Computed values

| formula | symmetry | case | theory | remark | result |
|---|---|---|---|---|---|
| platinum (Pt) | Fm3̄m | in shear on (001) along [110], other stresses relaxed | r²SCAN | a lower, probably false magnetic state was set aside; past the first instability in r2SCAN | strain normal to the plane (at 17.5% shear strain) 6.7 % |
| aqueous conversion of [La(HO2)2(H2O)5]⁺ (tricapped trigonal prismatic, singlet, ligand bound by 2 O and 2 OH, protonated at coordinated O ×2) to [La(HO2)2(H2O)4]⁺ (dodecahedral, singlet, ligand bound by 2 O and 2 OH, protonated at coordinated O ×2) | - | balanced by liquid water; ligand, in any protonation state: peroxide | ωB97M-V/SMD//B3LYP-D4 with 12 explicit outer waters and a learned potential's vibrations | not checked against measurements; unsure by about 10 kJ/mol | standard Gibbs energy change at 25 °C 9.0 kJ/mol |
| CoSi₂(111) without adsorbates, its outer trilayer consisting of one Co plane between two Si planes | - | C atom (bonded to 3 H and C) of intact adsorbed BuSH, coverage 0.91 per nm² | r2SCAN ΔSCF on r2SCAN+rVV10 geometries | not checked against measurements | initial-state part of the C 1s shift (relative to C bonded to 3 H and C in gaseous BuSH, after adding the adsorbate-free surface's work function) 0.75 eV |
| O₃ on α-cristobalite SiO₂(101) with 2.4 trimethylsiloxy and 2.4 OH groups per nm² | - | coverage 0.61 per nm², reacted: CH3O3 (with CH3 from the surface, on Si), 1 O-O bond opened and 1 O-O bond formed | r2SCAN+rVV10 | not checked against measurements; one of several forms of this termination; other products may be lower | reactive adsorption energy from the gas (negative if exothermic) -3.06 eV |
| gaseous S(OH)(OEt) | - | name: ethoxo(hydroxo)sulfur | B2GP-PLYP-D3(BJ)//ωB97X-D3(BJ) | not checked against measurements | vertical ionization energy 8.80 eV; adiabatic ionization energy 8.19 eV; adiabatic electron affinity (the anion is rearranged) 1.26 eV; anion vertical detachment energy (the anion is rearranged) 2.00 eV |
| gaseous GaAsC12H28 in the saturated vapor over solid Ga2(C8H18As)2(Et)4 (C8H18As has SMILES CC(C)(C)[As-]C(C)(C)C) | - | molecular crystal, space group P2/c, 2 formula units per primitive cell, hypothetical packing copied from the In analogue | PBE0-D4//rev-vdW-DF2 | the same calculation in rev-vdW-DF2 missed its lab check on differences between like compounds; melting and decomposition are ignored; this method overstates metal-organics' vapor pressures, on average over tenfold | mole fraction (at the temperature where the vapor pressure is 1 Torr) 0.00020 |
| β-Si₃N₄(0001) bearing 6.0 NH₂ groups and 6.0 NH groups per nm² | - | reaction N-Hf(C5H5)(NMe2)2* + NH3 + NH3 → N-Hf(C5H5)(NH2)(NMe2)* + HNMe2 + NH3 (co-reactant's ligand exchange; following N-H* + HfCp(NMe2)3 → N-Hf(C5H5)(NMe2)2* + HNMe2; the grafted Hf is bonded to one NH of the surface), 1.50 nm² cell | r2SCAN+rVV10 | - | length of the new Hf-N bond in the product 2.04 Å |
| the reaction Sc(C2H5)Cp2* + H* → ScCp2* + C2H6* on Al/Sc-terminated Al3Sc(111) | - | - | harmonic transition-state theory on r2SCAN+rVV10//rev-vdW-DF2 | the same calculation in rev-vdW-DF2 missed its lab check on barriers | log10 of the forward rate constant in s⁻¹ (200 °C, per site at unit coverages) 2.0; log10 of the forward rate constant in s⁻¹ (300 °C, per site at unit coverages) 4.0; log10 of the forward rate constant in s⁻¹ (400 °C, per site at unit coverages) 5.4; log10 of the backward rate constant in s⁻¹ (300 °C, per site at unit coverages) -2.0 |
| titanium mononitride (TiN) | Fm3̄m | freestanding 0.64-nm-thick (100)-oriented thin film, 3 atomic layers, 300 K, current along [011] | r²SCAN | not checked against measurements | ballistic conductance per width 9.66 G₀/nm; ballistic conductance per cross-sectional area 1.18 ×10¹⁵ S/m²; ratio to the bulk's ballistic conductance per area 0.937; ratio to the bulk's conductivity (at the same constant relaxation time) 0.917 |
| a-InGaZnO (In:Ga:Zn = 1:1:2) | - | Zn atom (neighbours O at 1.94, 1.97, 1.98 and 2.07 Å; nearest metal Zn at 2.77 Å; 4.98 Å from the defect) at an O vacancy (charge +1; the missing O was bonded to 1 Ga and 2 Zn; nearest metals Ga at 1.9 Å, Zn at 2.1 Å, Zn at 2.5 Å, Zn at 3.2 Å and Ga at 3.3 Å) | LAK on r2SCAN geometries | not checked against measurements; a learned potential made the glass; the isotropic part lacks core polarization; this form is never the stable one in HSE06 | isotropic ⁶⁷Zn hyperfine coupling 8.0 MHz; principal ⁶⁷Zn hyperfine value (smallest in size) 6.9 MHz; principal ⁶⁷Zn hyperfine value (middle in size) 7.8 MHz; principal ⁶⁷Zn hyperfine value (largest in size) 9.4 MHz |
| niobium trialuminide (NbAl₃) | I4/mmm | (001)-oriented surface, D022 structure, 17.1 Å slab, relaxed in the 1×1 cell, cut between atomic planes 2.14 Å apart, with Al outermost on one side and Nb and Al on the other, on the side cut with Al outermost, for the outermost Al atom | r²SCAN | may depend on the slab's thickness | outward displacement from the bulk site -0.03 Å; lateral displacement from the bulk site 0.00 Å; Bader charge 0.07 e; shortest Al-Al distance 2.71 Å |
| hydrogen-passivated Si₀.₅Ge₀.₅(100)-(2×1) surface with a single H on every dimer atom | - | reaction Si-H* + SiH3Me → Si-SiH2Me* + H2 (SiH3Me = methylsilane), 1.22 nm² cell | optB88-vdW//r2SCAN+rVV10 | r2SCAN+rVV10 missed its lab check on barriers; one random arrangement of the alloy; other bonds change too | activation barrier (from the adsorbed state) 2.08 eV; transition-state energy (relative to the separated reactants) 1.74 eV |
| amorphous In-Ga-Zn oxide (In:Ga:Zn = 2:1:1) | - | In atom (bonded to 6 O at 2.11 to 2.62 Å), defect-free, quenched sample 6 | r2SCAN with semicore states | such values missed their lab check, which had only other elements; a learned potential made the glass | quadrupole coupling C_Q of ¹¹⁵In 357 MHz |
| e + WSF₃ → S + WF₃+ + 2e (dissociative ionization, gas phase) | - | - | CCSD(T)//ωB97X-D3(BJ) | not checked against measurements; some of this molecule's thresholds have a large triples correction; a ground state's spin is unsure | thermochemical threshold energy at 0 K 13.42 eV |
| rutile stannic oxide | P4₂/mnm | silicon at the tin position (Si_Sn), charge +1, spin 1/2, about C2v symmetry, nucleus: Sn with 6 O at 2.05 to 2.14 Å, 4.13 Å from the atom with the most spin, mean of 4 alike | PBEsol on HSE06 geometries | the isotropic part lacks core polarization | isotropic ¹¹⁹Sn hyperfine coupling a 19.7 MHz; axial ¹¹⁹Sn hyperfine coupling b (A∥ = a + 2b) -0.38 MHz |
| free-standing θ-Al₂O₃(100) slab (C2/m) with 6 cation layers | - | indexed on a 11.8 × 2.9 × 5.6 Å cell, 2×1 cell, with 2 HF taken up on each face per 33 Å² cell | one-shot HSE06 on r2SCAN+rVV10 orbitals and geometries | this method missed its lab check; sensitive to the arrangement of H; the k-mesh can miss a band edge | ionisation energy (from the bulk band edge, mean of both faces) 7.94 eV |
| Si3Ge (P-4m2) with In on 0.694% of the Si sites (2.5×10²⁰ cm⁻³) | - | ordered alloy, periodic array of neutral dopants, site beside 2 Si and 2 Ge, at the undoped r2SCAN lattice, site symmetry mm2, no spin-orbit coupling | TASK on r2SCAN geometries | not checked against measurements; another form is close in energy, and other methods may prefer it | Fermi level below the valence band edge (undoped host with as many holes in rigid bands) 0.164 eV; density of states at the Fermi level (undoped host with as many holes in rigid bands) 2.6e+21 per eV per cm³ |
| a-InGaZnO (In:Ga:Zn = 3:1:1) | - | 12 non-hydroxyl O atoms (those within 4 Å of the defect) at interstitial H (charge -1; as a hydroxyl; nearest metals In at 2.5 Å, Zn at 2.7 Å, In at 2.7 Å, In at 2.8 Å and Zn at 3.1 Å) | r²SCAN | not checked against measurements; a learned potential made the glass; it may ionize in a larger cell; metals trap two of the electrons, and in HSE06 such forms are almost never as stable as charge +1; without the cell's charged background, about 0.2 eV higher per unit of positive charge | mean initial-state O 1s binding-energy shift (relative to the same atoms without the defect) -0.08 eV |
| trigonal LN | - | tungsten interstitial defect (Wᵢ) | DD-RSH-CAM | a lower state may be missing; an unsure finite-size correction; the guest may have taken a host atom's site; this method missed its lab check on levels | zero phonon line (hole capture at charge +5) 3.89 eV; relaxation energy (hole capture at charge +5) 1.48 eV; mean phonon energy (hole capture at charge +5) 80 meV; lower bound on the Huang Rhys factor (hole capture at charge +5) 18.5; classical barrier to nonradiative capture (hole capture at charge +5) 0.98 eV; emission peak if radiative (hole capture at charge +5) 2.41 eV |
| gaseous RhO3 | - | name: rhodium trioxide | ωB97X-D3(BJ) | - | harmonic wavenumber (mode 1 of 6 in ascending order) 184 cm-1; harmonic wavenumber (mode 2 of 6 in ascending order) 237 cm-1; harmonic wavenumber (mode 3 of 6 in ascending order) 292 cm-1; harmonic wavenumber (mode 4 of 6 in ascending order) 676 cm-1; harmonic wavenumber (mode 5 of 6 in ascending order) 800 cm-1; harmonic wavenumber (mode 6 of 6 in ascending order) 862 cm-1 |
| a-InGaZnO₄ obtained at a quenching rate of 270 K ps⁻¹ | - | O atom (bonded to 1 Ga and 3 Zn at 1.83 to 2.08 Å), defect-free, quenched sample 3 | r²SCAN | such values missed their lab check; a learned potential made the glass | quadrupole coupling C_Q of ¹⁷O -1.73 MHz; field-gradient asymmetry η 0.36 |
| reaction Ir(acac)3* → Ir(CH3C(O)CC(CH3)O)(acac)2* + H* on Ir(111) precovered with 5.0 O per nm² | - | 1.61 nm² cell, acac: acetylacetonate | r2SCAN+rVV10//rev-vdW-DF2 | the same calculation in rev-vdW-DF2 missed its lab check on clean surfaces' barriers | activation barrier from the adsorbed reactant 0.54 eV; energy of the transition state less that on the clean surface, both relative to the gas 0.61 eV |
| two-atom system of uncharged C and I in free space | - | lowest electronic state found | scalar-relativistic r2SCAN | - | energy of the next electron configuration found above the lowest (0.6 Å apart) 0.95 eV; energy of the next electron configuration found above the lowest (0.7 Å apart) 0.25 eV; energy of the next electron configuration found above the lowest (0.8 Å apart) 0.21 eV; energy of the next electron configuration found above the lowest (1 Å apart) 0.56 eV; energy of the next electron configuration found above the lowest (1.1 Å apart) 0.28 eV; energy of the next electron configuration found above the lowest (1.2 Å apart) 0.72 eV |
| MIM structure with a monoclinic ZrO₂(010) dielectric and TiN(001) electrodes | - | Zr atom (bonded to 7 O at 2.01 to 2.79 Å and 1 N at 2.64 Å; 2.7 Å into the monoclinic ZrO2(010) from the electrode's outer plane) in a stack | r²SCAN | one small model of the interface; the stack has a lower, rebuilt form; the stack's own moments are left out | Bader charge of Zr (ground state) 2.67 e; gain of electrons on the atom with a core hole (in the bands within about 1 eV of the Fermi level) 0.74 |